Computed values

wurtzite Zn0.67Mg0.33O with Y on 8.33% of the cation sites and compensating vacancies on 4.17% of the cation sites, stress-free, one quasi-random Zn26Mg16Y4O48 cell, single domain
functional: DFT-PBEsol
remark: not checked against measurements
elastic constant C11: 176 GPa
elastic constant C12: 103 GPa
elastic constant C13: 95 GPa
elastic constant C33: 157 GPa
elastic constant C44: 38 GPa

Yb-doped wurtzite GaN with Yb on 8.33% of cation sites, zero pressure, one Ga44Yb4N48 SQS, single-domain state
functional: DFT (LDA)
remark: not checked against measurements
elastic constant C11: 330 GPa
elastic constant C12: 139 GPa
elastic constant C13: 113 GPa
elastic constant C33: 341 GPa
elastic constant C44: 87 GPa

polar o-Hf0.5Zr0.5O2 with 6.25% of the cations replaced by Ce, (001) film with ε_xx = ε_yy = -2% in the film plane, one quasirandom Hf15Zr15Ce2O64 supercell, monodomain, index 1 for the long axis, index 3 for the polarization direction relative to fluorite
functional: DFT-r2SCAN
remark: not checked against measurements
elastic constant C11: 434 GPa
elastic constant C22: 404 GPa
elastic constant C33: 419 GPa
elastic constant C23: 153 GPa
elastic constant C13: 138 GPa
elastic constant C12: 192 GPa

Y-doped wurtzite GaN with Y on 16.7% of cation sites, film orientation (0001), 0% biaxial strain, single quasi-random Ga40Y8N48 supercell, mono-domain
functional: DFT (LDA)
remark: not checked against measurements
elastic constant C11: 290 GPa
elastic constant C12: 137 GPa
elastic constant C13: 119 GPa
elastic constant C33: 284 GPa
elastic constant C44: 75 GPa